H_Ru in RuSi(110) (CsCl type, Ru/Si termination, depth 4.2 Å), H sits at the side of the vacancy, whose formation is included | rev-vdW-DF2 | h_H above the clean-surface top atomic plane: -3.41 Å | H off-centering distance: 1.14 Å | shortest H–Ru distance: 1.63 Å | atoms-in-molecules (AIM) charge of hydrogen: -0.21 e | largest shift in a host atom's position: 0.14 Å
the transition state for diffusion of H into the Al-terminated Al3Ti(110) surface, the most weakly bound atom of an adsorbed layer of 10.0 H atoms/nm² (7 per cell), with the others left on the surface, between its most stable site up to 2.15 Å deep and that 2.15 to 5 Å deep | rev-vdW-DF2 | h_H above the clean-surface top atomic plane: -3.92 Å | shortest H–Al distance: 1.69 Å | distance from H to its nearest H neighbor in the adlayer: 4.88 Å | atoms-in-molecules (AIM) charge of hydrogen: -0.98 e
one H_Si substitutional defect at 5.4 Å depth under the C49-TiSi₂(021) surface with Si termination, axes a < c < b, H sits at the side of the vacancy, whose formation is included | rev-vdW-DF2 (remark: the real surface would probably be partly covered by its own adatoms) | h_H above the clean-surface top atomic plane: -5.39 Å | H off-centering distance: 1.16 Å | shortest H–Ti distance: 2.00 Å | shortest H–Si distance: 2.34 Å | atoms-in-molecules (AIM) charge of hydrogen: -0.46 e | largest shift in a host atom's position: 0.31 Å
substitutional H at the Ta site 3.3 Å below the Si-terminated TaSi₂(101̄2) surface, H sits at the side of the vacancy, whose formation is included | rev-vdW-DF2 | h_H above the clean-surface top atomic plane: -3.34 Å | H off-centering distance: 1.63 Å | shortest H–Si distance: 1.75 Å | shortest H–Ta distance: 1.89 Å | atoms-in-molecules (AIM) charge of hydrogen: -0.49 e | largest shift in a host atom's position: 0.52 Å